{"formula": "tetragonal La2Y2CBi2", "sg": "I4/mmm, #139", "xc": "r2SCAN+rVV10", "elastic stiffness constant C11 [GPa]": 129, "elastic stiffness constant C12 [GPa]": 31.7, "elastic stiffness constant C13 [GPa]": 38.4, "elastic stiffness constant C33 [GPa]": 119, "elastic stiffness constant C44 [GPa]": 14.2, "elastic stiffness constant C66 [GPa]": 60.1}